Simulation summary

According to optB88-vdW//r²SCAN+rVV10, an inhibitor layer of FC6H4NH2 (bound by FC6H4NH2 + OH* → C6H5NF* + H2O) on a-Al2O3 with an OH site density of 7.2 sites/nm² (simulation cell cross-section 1.11 nm²) (remark: r2SCAN+rVV10 missed its lab check on layers' densities and losses; one patch of a glass that a learned potential made; the full layer is unfavourable at 200 °C and 100 Pa; the slab has a lower form) has a coverage-dependent reaction energy per added molecule (2.7 to 3.6 molecules per nm²) of 0.20 eV and a coverage-dependent reaction energy per added molecule (3.6 to 4.5 molecules per nm²) of 0.45 eV.

At the HSE06 on r²SCAN geometries level, an O atom (neighbours Ga at 1.83 Å (which has 4 O), Zn at 1.90 Å (3 O), In at 2.07 Å (6 O); 2.95 Å from the defect) at an O vacancy holding one H (charge -1; as H on metal; the missing O was bonded to 2 Ga and 2 Zn; nearest metals Ga at 1.8 Å, Zn at 2.5 Å, Ga at 2.9 Å, In at 3.3 Å and Zn at 3.5 Å) in low-density amorphous InGaZnO4 (5.24 g/cm³) (remark: such values missed their lab check; a learned potential made the glass; it may ionize in a larger cell; metals trap two of the electrons, and in HSE06 such forms are almost never as stable as charge +1; includes a lasting rearrangement of the glass) shows a C_Q(¹⁷O) of 4.33 MHz and an EFG asymmetry parameter η of 0.50.